First-principles data

DFT-PBE gives Mg2Zn3CdSSe5 [P3m1, trigonal] a hole effective mass (harmonic mean over directions) of 0.443 m₀ and an E_mix (ref. Mg2Zn4SSe5 and Mg2Cd4SSe5, both P3m1) of 13.25 meV/atom. DFT-PBE gives Be3Zn3S4Se2 [Cm] a hole effective mass (harmonic mean over directions) of 0.426 m₀, a Voigt–Reuss–Hill shear modulus of 41.57 GPa and an E_VRH of 105.1 GPa.